Ag2CaSe4 (I41/a, tetragonal) by DFT (LDA) → density of states within about 0.4 eV of the Fermi energy 0.344 states/eV per atom
CrSiTe3 (R-3, rhombohedral), under uniaxial strain of +2.4% in the [1-100] direction by r2SCAN+D3(BJ) → atomic volume 28.0 Å³ per atom